Computed values

Formula; Space group; Functional; Remark; Result; measured
C1 N1 Th1 (20-1) surface; No. 12; DFT (r2SCAN); on (20−1), N next to Th, H to N; r2SCAN energy of NH3 fragments coadsorbed on neighboring sites -1.00 eV; -
P1 Pt1 Sb1; No. 198; hybrid DFT (HSE06); -; computed VBM–CBM gap 0.82 eV; -
Gd16 Nb1 O40 Si7; No. 1; DFT (r2SCAN); -; K_0 137 GPa; -
Al3 O4; No. 5; DFT (r2SCAN); -; net spin moment 0.00 Bohr magnetons per atom; -
X2-yttrium monosilicate; -; DFT (r2SCAN); -; "G 63 GPa; Young's modulus 155 GPa"; shear modulus 47 GPa (X2, ceramic), Young's modulus 123 GPa (X2, ceramic)
B4 F24 H16 Si6 Ti1; No. 146; r2SCAN+rVV10; -; net spin moment 0.00 Bohr magnetons per atom; -
Cu1 Hf2 N4 Sc1; No. 65; DFT (r2SCAN); -; average volume per atom 11.8 Å3/atom; -
B1 Mg2 O5 Sc1; No. 10; DFT (r2SCAN); -; net spin moment 0.00 Bohr magnetons per atom; -